| compound | system | theory | mean length of the In atom's bonds to the host (in the third atomic layer) [Å] | mean length of the In atom's bonds to the host (in the fifth atomic layer) [Å] | mean length of the In atom's bonds to the host (in the seventh atomic layer) [Å] | mean length of the In atom's bonds to the host (in the ninth atomic layer) [Å] |
|---|---|---|---|---|---|---|
| adsorbate-free c(4×4)β AlAs(001) | neutral In atom on Al's site, 1.28 nm² surface cell | r2SCAN+rVV10 | 2.65 | 2.61 | 2.61 | 2.60 |